First-principles data

## BaVN2 (space group Cmce)
r2SCAN results
formation energy: -1.3 eV/atom

## ThZnPN (space group R-3m)
PBEsol results
formation energy: -1.2 eV/atom

## LiSnBr3 (space group R3c)
PBEsol results
formation energy: -1.1 eV/atom

## scheelite-type silver pertechnetate (space group I4₁/a)
r2SCAN results
formation energy: -1.2 eV/atom

## strontium tetrafluoroberyllate (space group P2₁/c)
r2SCAN results
formation energy: -3.9 eV/atom

## Ra₅Ba (space group Cmmm)
r2SCAN results
formation energy: 0.0 eV/atom

## Li₂La₂Ge₂I₃ (space group P-3m1)
r2SCAN+rVV10 results
formation energy: -1.2 eV/atom

## LuCuSi (space group P-6m2)
r2SCAN results
formation energy: -0.7 eV/atom

## lithium indium double tungstate (space group C2/c)
r2SCAN results
formation energy: -2.3 eV/atom

## CsGeTaS₅ (space group P1)
r2SCAN+rVV10 results
formation energy: -1.0 eV/atom

## KF·2H2O (space group Pmc21)
r2SCAN+rVV10 results
formation energy: -1.6 eV/atom
lab value: formation enthalpy -1165 kJ/mol for KF(H2O)2 (orthorhombic)

## YCoAl₅ (space group P4/mmm)
r2SCAN results
formation energy: -0.5 eV/atom

## Sc3CuN (space group R-3c)
r2SCAN+rVV10 results
formation energy: -1.0 eV/atom

## SrPt₃Be₂ (space group P6/mmm)
PBEsol results
formation energy: -0.8 eV/atom

## Tc₂AlSi₂ (space group I4/mmm)
PBEsol results
formation energy: -0.6 eV/atom

## Cs₃PdF₅ (space group Cmcm)
r2SCAN+rVV10 results
formation energy: -2.5 eV/atom

## Lu₃TlN (space group Pm-3m)
r2SCAN results
formation energy: -1.1 eV/atom

## HfPb (space group Fm-3m)
r2SCAN+rVV10 results
formation energy: 0.1 eV/atom

## beta-trilithium tantalate (space group C2/c)
r2SCAN results
formation energy: -2.7 eV/atom

## NaPb2Br5 (space group I4/mcm)
r2SCAN+rVV10 results
formation energy: -1.2 eV/atom

## Na₄SnSb₃ (space group Pmm2)
PBE results
formation energy: -0.3 eV/atom

## ThAlSi (space group P-6m2)
PBEsol results
formation energy: -0.6 eV/atom

## Li3Ge (space group Fm-3m)
r2SCAN results
formation energy: -0.3 eV/atom

## Pb₆Bi (space group R-3m)
r2SCAN+rVV10 results
formation energy: 0.0 eV/atom